DFT results

* bixbyite In2O3 in Ia-3, Ga on In's site next to interstitial O, charge +2, on the In site with 6 O at 2.13 to 2.23 Å, atom: O with 2 O at 1.45 to 1.46 Å and 1 Ga at 1.94 Å, part of the defect: r2SCAN ΔSCF (remark: such values missed their lab check; less sure, as charge may have moved towards the hole) core-level O 1s binding-energy shift (relative to the perfect crystal) 6.12 eV, final-state (screening) part of the O 1s shift (relative to the perfect crystal) 0.03 eV
* amorphous In-Ga oxide (In:Ga = 1:1), O atom (neighbours Ga at 1.86 Å (which has 5 O), In at 2.10 Å (5 O), In at 2.17 Å (6 O), Ga at 2.31 Å (5 O)), defect-free, quenched sample 2: r2SCAN ΔSCF (remark: not checked against measurements; a learned potential made the glass) core-level O 1s binding-energy shift (relative to its element's mean in the defect-free film) 0.05 eV
* a-InGaZnO (In:Ga:Zn = 5:1:3), O atom (of a hydroxyl; neighbours In at 2.20 Å (which has 6 O), In at 2.29 Å (5 O); H at 0.982 Å; 0.98 Å from the defect) at interstitial H (charge -1; as a hydroxyl; nearest metals In at 2.5 Å, In at 2.6 Å, In at 2.6 Å, In at 2.7 Å and Zn at 3.4 Å): HSE06 ΔSCF on r2SCAN geometries (remark: a learned potential made the glass; it may ionize in a larger cell; metals trap two of the electrons, and in HSE06 such forms are almost never as stable as charge +1; includes a lasting rearrangement of the glass; without the cell's charged background, about 0.2 eV higher per unit of positive charge) core-level O 1s binding-energy shift (relative to its element's mean in the defect-free film) 0.87 eV
* a-InGaZnO (In:Ga:Zn = 1:3:6), O atom (neighbours Ga at 1.85 Å (which has 4 O), Zn at 1.93 Å (4 O), Zn at 1.96 Å (4 O); 2.81 Å from the defect) at interstitial H (charge -1; as H on metal; nearest metals Ga at 1.6 Å, Ga at 2.3 Å, Zn at 2.6 Å, Zn at 3.1 Å and Zn at 3.3 Å): LAK ΔSCF on r2SCAN geometries (remark: not checked against measurements; a learned potential made the glass; usually not the lowest form at this charge; without the cell's charged background, about 0.2 eV higher per unit of positive charge) core-level O 1s binding-energy shift (relative to its element's mean in the defect-free film) -0.14 eV
* hydroxylated monoclinic HfO₂(1̄11) surface (2.3 terminal OH/nm², 2.3 bridging OH/nm²), O atom (in C2H6HfO2; bonded to C and Hf, and to Hf of the surface) of the adsorbed product of the step O-H* + O-Hf(OMe)3* → (O)2Hf(OMe)2* + MeOH (earlier: Hf(OMe)4 monomer binds at O-H and loses OMe as MeOH), surface concentration Γ = 0.76 nm⁻²: HSE06 ΔSCF on r2SCAN+rVV10 geometries (remark: not checked against measurements; the product may have lower forms) core-level O 1s binding-energy shift (relative to O bonded to C and Hf in gaseous Hf(OMe)4) -0.44 eV
* amorphous HfO2 on amorphous SiO2 (model 2), O atom (bonded to 2 Si at 1.65 to 1.68 Å and 1 Hf at 2.25 Å; 0.6 Å into the amorphous SiO2 from the interface) in a stack: HSE06 ΔSCF (remark: atoms' shifts narrowly missed their lab check; one small model of the interface; includes this model's interface dipole) core-level O 1s binding-energy shift (relative to the mean line inside the amorphous HfO2) 2.33 eV
* non-crystalline Ga-Zn oxide of metal composition Ga:Zn = 5:1, O atom (neighbours Ga at 1.81 Å (which has 4 O), Ga at 1.84 Å (4 O), Zn at 2.12 Å (5 O); 2.68 Å from the defect) at an O vacancy holding one H (charge +1; as H on metal; the missing O was bonded to 3 Ga; nearest metals Ga at 2.0 Å, Ga at 2.4 Å, Ga at 2.5 Å, Ga at 3.1 Å and Zn at 3.5 Å): r2SCAN ΔSCF (remark: not checked against measurements; a learned potential made the glass; without the cell's charged background, about 0.2 eV higher per unit of positive charge) core-level O 1s binding-energy shift (relative to its element's mean in the defect-free film) -0.18 eV
* bilayer of a-Al₂O₃ on top of a-InGaZn₄O₇, O atom (bonded to 1 Si at 1.65 Å, 1 Ga at 1.90 Å and 1 Zn at 2.17 Å; bonded to the added Si; 3.9 Å into the amorphous InGaZn4O7 from the interface) at Si on Zn's site with added H (charge +1; 2.6 Å into the amorphous InGaZn4O7 from the interface) in a stack: r2SCAN ΔSCF on HSE06 geometries (remark: atoms' shifts narrowly missed their lab check; one small model of the interface; includes a wider rearrangement of the stack) core-level O 1s binding-energy shift (relative to the same atom without the defect) 2.06 eV
* amorphous InGaZnO₄, O atom (neighbours Ga at 1.86 Å (which has 5 O), Ga at 1.88 Å (4 O), In at 2.31 Å (4 O), In at 2.42 Å (6 O); 3.77 Å from the defect) at an O vacancy (charge 0; the missing O was bonded to 3 In and 1 Zn; nearest metals In at 1.7 Å, Zn at 1.7 Å, In at 2.3 Å, In at 2.6 Å and Ga at 3.6 Å): r2SCAN ΔSCF (remark: not checked against measurements; a learned potential made the glass) core-level O 1s binding-energy shift (relative to its element's mean in the defect-free film) 0.27 eV
* bilayer of a-SiO₂ on top of a-InGaZnO₄, O atom (bonded to 1 Si at 1.65 Å and 2 In at 2.17 to 2.18 Å; 3.1 Å from the defect's centre; 0.1 Å into the amorphous InGaZnO4 from the interface) at an O vacancy with added N (charge +4; spin moment 1 μB; 0.4 Å into the amorphous SiO2 from the interface) in a stack: HSE06 ΔSCF (remark: atoms' shifts narrowly missed their lab check; one small model of the interface; the mean of any spin-split line; includes a wider rearrangement of the stack; atoms move off their sites; the passivant doesn't stay bonded at the defect) core-level O 1s binding-energy shift (relative to the same atom without the defect) 2.04 eV
* a-InGaZnO (In:Ga:Zn = 1:1:2), O atom (neighbours Ga at 1.79 Å (which has 4 O), Zn at 1.86 Å (4 O), Zn at 1.95 Å (3 O); 2.41 Å from the defect) at an O vacancy holding two H (charge 0; as two H on metals; the missing O was bonded to 1 In, 1 Ga and 2 Zn; nearest metals In at 1.9 Å, Zn at 2.4 Å, Zn at 2.4 Å, Ga at 2.7 Å and Zn at 3.4 Å): HSE06 ΔSCF on r2SCAN geometries (remark: not checked against measurements; a learned potential made the glass; includes a lasting rearrangement of the glass) core-level O 1s binding-energy shift (relative to its element's mean in the defect-free film) 0.26 eV
* Al₂O₃ film on a cation-terminated (001) In₀.₅Ga₀.₅As substrate, O atom (bonded to 4 Al at 1.81 to 1.99 Å; 3.9 Å from the defect's centre; 3.2 Å into the amorphous Al2O3 from the interface) at an O vacancy (charge +2; 5.8 Å into the amorphous Al2O3 from the interface) in a stack: HSE06 ΔSCF (remark: atoms' shifts narrowly missed their lab check; one small model of the interface; the alloy is an ordered stand-in; atoms move off their sites) core-level O 1s binding-energy shift (relative to the same atom without the defect) 1.45 eV